Compound & Case & Method & Calculated bandgap energy [eV] & experiment \\
\hline
zinc-blende CdS(110) slab & 6.3 Å thick layer & HSE06@PBE & 2.6 & bulk CdS (sphalerite, F-43m): band gap 2.42 eV (298 K) \\